We ran transition-state theory on r2SCAN+rVV10 (no better than guessing on published processes) on the initial uptake of bis(ethylcyclopentadienyl)ruthenium after the inhibitor C6H6 (100 Pa; a layer with a one-molecule gap in each cell wherever it stays) on bare Ru(0001) vs. methylated amorphous SiO2 standing in for SiOCH, σ(Si-CH3) = 2.8 nm⁻², σ(OH) = 1.4 nm⁻² (precursor at 10 Pa) (remark: this method missed its lab check on sticking probabilities; first steps on ideal surfaces, not a film's selectivity; one patch of a glass that a learned potential made; the limits are for a further step that takes 1 s or no time; the slab may have a lower form; this approach missed its lab check on selectivity; uptake on Ru(0001) is rough; uptake on SiOCH may be too high) and found that its lower bound on the uptake rate on Ru(0001) relative to that on SiOCH at 150 °C, as log10 is 15.0 and its upper estimate of log10 of the uptake rate on Ru(0001) relative to SiOCH at 150 °C is 19.0.